Computed values

Task: estimate the r2SCAN molecular dynamics result for one impact of a neutral 50 eV Ar atom on Si(111), with one H on each top Si atom, after 7.8 exchanges per nm² of H for Cl (incident along the normal, on a line that passes 1.72 Å from Cl 2.1 Å above the top and 1.72 Å from Si at the top, slab at 0 K, at the moment of the greatest force on the projectile) (remark: the slab is thin for this impact; one trajectory, not a mean).
Answer: projectile position along the inward surface normal, with the highest host atom as zero 2.70 Å

Q: What does r2SCAN molecular dynamics give for one impact of a neutral 25 eV Ar atom on α-cristobalite SiO2(101) surface with 4.9 Cl atoms per nm² (incident along the normal, aimed at a point 0.1 Å from the highest Si atom, on a line that passes 0.79 Å from Cl 1.9 Å above the top and 0.10 Å from Si at the top, slab at 0 K, depths below the host's highest atom, negative above it) (remark: one trajectory, not a mean)?
A: The projectile depth after 40.1 fs is -2.51 Å, the projectile depth after 51 fs is -2.23 Å, the projectile depth after 74.7 fs is -1.79 Å, the projectile depth after 131 fs is -1.81 Å, the projectile depth after 242 fs is -3.57 Å and the projectile depth after 315.5 fs is -4.78 Å.